Q: What does DFT-r2SCAN give for the V_O + 2H defect close to the orthorhombic Hf0.5Zr0.5O2(100)/amorphous Al2O3 interface (0.7 Å from interface 1 on the amorphous Al2O3 side) (remark: one site in one model; one charge is only metastable; the passivant doesn't stay bonded at the defect; the same calculation in HSE06 missed its lab check)?
A: The ε(+3/+2) above the valence band of orthorhombic-phase Hf0.5Zr0.5O2 is 0.23 eV.

Task: estimate the DFT-r2SCAN result for the V_O + 2H defect close to the orthorhombic Hf0.5Zr0.5O2(100)/amorphous SiO2 interface (0.6 Å from interface 1 on the amorphous SiO2 side) (remark: one site in one model; the same calculation in HSE06 missed its lab check).
Answer: ε(+2/0) above the valence band of orthorhombic-phase Hf0.5Zr0.5O2 3.11 eV